DFT results

[r²SCAN] tetragonal lanthanum scandium silicide LaScSi in #139: V/N = 25.5 Å^3/atom
[r²SCAN] InTa3Bi5 in P6/mmm: a = 5.821 Å, cell length c = 8.992 Å, mass density = 10.72 g/cc, mean nearest-neighbour distance = 3.066 Å, minimum first-shell distance around Bi = 2.910 Å, maximum distance from Bi to its first-shell neighbors = 3.361 Å